First-principles data

- CoCuAl (space group F-43m, no. 216): DFT (LDA) near-Fermi-level density of states (DOS, window half-width ≈ 0.4 eV) 1.083 states/eV per atom, largest on-site spin moment 0.000 μB
- β-Si3N4 (0001) surface, 7.3 Å film: DFT (LDA) electron affinity χ 4.20 eV; vs experiment: Si3N4 (amorphous): electron affinity 2.1 eV
- NaAgSe (space group P4/nmm, no. 129), neutral Ag-site vacancy, 24-atom cell, from the pure elements: LAK (remark: doubtful: it includes the strain energy of another functional's geometry) formation energy E_f 0.94 eV
- WCrTe4 (space group P-6m2, no. 187), neutral Te self-interstitial, 24-atom cell, from the pure elements: rev-vdW-DF2 formation energy E_f 1.54 eV
- AgCuAl3 (space group P3m1), Li substituting for Ag, 1 in 6: DFT (r2SCAN) near-Fermi-level density of states (DOS, window half-width ≈ 0.4 eV) 0.268 states/eV per atom
- BaClBr (100) surface (space group P4/nmm, no. 129), 7.4 Å film: DFT (PBE) ⟨dNN⟩ 3.096 angstrom, separation of the film's two opposite outermost atomic planes 7.119 angstrom, shortest nearest-neighbor distance 2.957 angstrom
- beta-WB (001) surface, 10.9 Å film: PET-MAD-S 1.6 (machine-learned potential) E_surf 3.54 J/m²
- B1 GeC, N on the C site, 1 in 16: DFT (PBEsol) near-Fermi-level density of states (DOS, window half-width ≈ 0.4 eV) 0.318 states/eV per atom
- Ni2GaAl (110) surface (space group Fm-3m, no. 225), 8.1 Å film: WC WF 4.68 eV
- Sn2SSe (11-20) surface (space group R-3m, no. 166), 4.1 Å film: hybrid DFT (HSE06) ionization potential (IP) 5.23 eV
- Sr8GaHg7 (space group Fd-3m, no. 227), far pair: DFT (r2SCAN) near-Fermi-level density of states (DOS, window half-width ≈ 0.4 eV) 0.626 states/eV per atom, pair interaction energy E_int (negative values indicate attraction) 0.003 eV
- Mn3Ir (10-10) surface (space group P63/mmc, no. 194), 8.9 Å film: DFT (PBE) (remark: doubtful) near-Fermi-level density of states (DOS, window half-width ≈ 0.2 eV) 1.017 states/eV per atom
- eta-AuSn4 (space group Ccce): SevenNet-l3i5 (machine-learned potential) enthalpy of formation -0.07 eV atom⁻¹; vs experiment: AuSn4 (phase not stated): formation enthalpy -9.25 kcal/mol, or -0.0802 eV/atom (298.15 K)
- HfOS (001) surface (space group P213, no. 198), 5.6 Å film: HSE06@PBE ionization potential (IP) 6.38 eV
- delta-Ni3Sb (100) surface, 6.4 Å film: MACE-MPA-0 (machine-learned potential) E_surf 1.26 J/m²
- zinc-blende CuBr: AM05 G_VRH 11.12 GPa, Young's modulus (Voigt–Reuss–Hill average) 31.01 GPa, c11 56.85 GPa, c12 44.55 GPa, c44 16.53 GPa, Hill-averaged Poisson ratio 0.394; vs experiment: C11 43.5 GPa, C12 34.9 GPa, C44 14.7 GPa